{"compound": "LiGdGe30Te24Se8", "space_group": "P1", "method": "r2SCAN+rVV10", "E_form [eV per atom]": -0.15}
{"compound": "SrMg15O16", "space_group": "Im-3m", "method": "DFT (r2SCAN)", "E_form [eV per atom]": -2.89}
{"compound": "pyrite-type CdSe2", "space_group": "Pa-3", "method": "r2SCAN+rVV10", "E_form [eV per atom]": -0.47}
{"compound": "Ba31Se32", "space_group": "Amm2", "method": "r2SCAN+rVV10", "E_form [eV per atom]": -2.31}
{"compound": "Rb2CuGaF6", "space_group": "Fm-3m", "system": "no spin", "method": "r2SCAN+U", "E_form [eV per atom]": -2.66}
{"compound": "Ca4AgAsSe2", "space_group": "I4/mmm", "method": "r2SCAN+rVV10", "E_form [eV per atom]": -1.51}
{"compound": "GaNb4S8", "space_group": "R3m", "method": "DFT (r2SCAN)", "E_form [eV per atom]": -1.21}
{"compound": "Ti40CuC15N20", "space_group": "P-1", "system": "no spin", "method": "DFT (r2SCAN)", "E_form [eV per atom]": -1.44}
{"compound": "TiAs2O5", "space_group": "P21/c", "method": "hybrid DFT (HSE06)", "E_form [eV per atom]": -1.92}
{"compound": "RbZr10O4N8", "space_group": "P21/m", "method": "DFT (r2SCAN)", "E_form [eV per atom]": -2.29}
{"compound": "Na16Hg3Te8", "space_group": "R-3m", "method": "r2SCAN+rVV10", "E_form [eV per atom]": -0.95}
{"compound": "Ca2IrAs", "space_group": "Amm2", "method": "r2SCAN+rVV10", "E_form [eV per atom]": -0.77}
{"compound": "(NH4)3MgZn4In2F15", "space_group": "C2", "method": "DFT (r2SCAN)", "E_form [eV per atom]": -1.80}
{"compound": "K3Rh9In3Sn8", "space_group": "R-3m", "system": "no spin", "method": "r2SCAN+rVV10", "E_form [eV per atom]": -0.41}
{"compound": "La3Fe5O12", "space_group": "Ia-3d", "method": "r2SCAN+U", "E_form [eV per atom]": -2.54}
{"compound": "KScO2", "space_group": "R-3m", "method": "hybrid DFT (HSE06)", "E_form [eV per atom]": -2.86}
{"compound": "NaLaCo2O5", "space_group": "P21/m", "method": "DFT (r2SCAN)", "E_form [eV per atom]": -2.10}
{"compound": "Ba9Hg2Se9", "space_group": "I4/mmm", "method": "r2SCAN+rVV10", "E_form [eV per atom]": -2.12}
{"compound": "Cs4Cd6OS7", "space_group": "P1", "method": "r2SCANh", "E_form [eV per atom]": -1.10}
{"compound": "Gd16MnSi7O40", "space_group": "P1", "method": "DFT (r2SCAN)", "E_form [eV per atom]": -3.50}
{"compound": "AcRhSi3", "space_group": "C2/m", "method": "DFT (r2SCAN)", "E_form [eV per atom]": -0.77}
{"compound": "CuAl3PN5", "space_group": "P21", "method": "r2SCAN+rVV10", "E_form [eV per atom]": -1.16}
{"compound": "SnGe9", "space_group": "P-1", "method": "r2SCAN+rVV10", "E_form [eV per atom]": 0.02}
{"compound": "BaZn(O2)2", "space_group": "I-42d", "method": "DFT (r2SCAN)", "E_form [eV per atom]": -1.35}
{"compound": "KTa3Si6N12", "space_group": "P-62m", "method": "DFT (r2SCAN)", "E_form [eV per atom]": -1.22}
{"compound": "Y4Mg4ON2Se5BrF", "space_group": "P-1", "method": "r2SCAN+rVV10", "E_form [eV per atom]": -2.17}
{"compound": "BaLaMg4Cu18", "space_group": "P-6m2", "method": "DFT (r2SCAN)", "E_form [eV per atom]": -0.09}
{"compound": "Mg2ZrTiN4", "space_group": "P2/m", "method": "r2SCAN+rVV10", "E_form [eV per atom]": -1.61}
{"compound": "GaN", "space_group": "P4/nmm", "method": "r2SCAN+rVV10", "E_form [eV per atom]": 0.08, "measured": "GaN (P63mc): formation enthalpy -37.7 kcal/mol (N2 equilibrium pressure)"}
{"compound": "NaCdInBr4", "space_group": "Pnma", "method": "DFT (r2SCAN)", "E_form [eV per atom]": -1.18}
{"compound": "FrPaS3", "space_group": "Pm-3m", "method": "r2SCAN+rVV10", "E_form [eV per atom]": -1.81}
{"compound": "YAgSe2", "space_group": "P-421m", "method": "DFT (r2SCAN)", "E_form [eV per atom]": -1.44}